Computed values

When chalcopyrite CdSnP₂ is calculated with r²SCAN, the mass density is 4.77 g/cc, the energy relative to competing phases is -26 meV atom⁻¹ and the E_coh per atom is 2.95 eV atom⁻¹. In the lab, CdSnP2 (I-42d) shows a density of 4.86 g/cm³ (chalcopyrite, from lattice constants). We ran r²SCAN on Ca2MnH6 (space group Fm-3m) and found that its largest site-resolved magnetic moment is 0.77 Bohr magnetons, its saturation magnetic polarisation J_s is 0.00 T and its energy gain of the FM state over the most stable alternative spin configuration is -2 meV per magnetic atom. When ScFe₄Be₈ (space group I4/mmm, No. 139) is calculated with GGA-PBE, the mass density is 4.23 g/cc, the energy relative to competing phases is 178 meV atom⁻¹, the E_coh per atom is 4.21 eV atom⁻¹ and the DOS at E_F is 0.51 per eV per atom. When Ba2CuSbF2 (space group R3m) is calculated with r2SCAN+rVV10, the E_form is -2.45 eV atom⁻¹. We ran r²SCAN on SrBi (space group Fm3̄m, No. 225) and found that its atomic volume is 40.2 Å³ per atom. We ran r²SCAN on MgRh5Hg2B2 (space group P4/mbm) and found that its atomic volume is 13.8 Å³ per atom. We ran r²SCAN on LiCaRhH6 (space group F-43m) and found that its E_form is -0.58 eV atom⁻¹. When CsLiPb₂ (space group R3̄m, No. 166) is calculated with r²SCAN, the E_form is -0.35 eV atom⁻¹. When Re₂Cu (space group P6₃/mmc, No. 194) is calculated with GGA-PBE, the net magnetic moment μ is 0.00 μB/atom. We ran r2SCAN+rVV10 on Ba₂CaI₃Cl₃ (space group P31m, No. 157) (remark: without LO-TO splitting) and found that its top zone-centre optical mode is 226 1/cm. When LuHgIn (space group P6₃mc, No. 186) is calculated with phonons alone in r2SCAN, at 300 K, the r2SCAN electron mean free path at 300 K is 21.2 nm. We ran HSE on RbTaO3 (space group Pm-3m) and found that its E_form is -2.63 eV atom⁻¹. When TlPb₂Ta₃O₁₀ (space group Cmcm, No. 63) is calculated with r2SCAN, averaged at 300 K, the average hole effective mass is 0.90 mₑ. When Mg₂HgF₆ (space group P3̄1m, No. 162) is calculated with r²SCAN, the E_form is -3.06 eV atom⁻¹. We ran HSE on CdSnTeO6 (space group P312) and found that its calculated band gap is 3.32 eV. We ran r2SCAN, for the best-conducting or the mean polarisation on CaInAl (space group P6₃mc, No. 186) (remark: above a zero of ε1 at 0.53 eV that is too damped to count) and found that its E_pl of the lowest plasmon mode (best-conducting or average polarization) is 12.18 eV.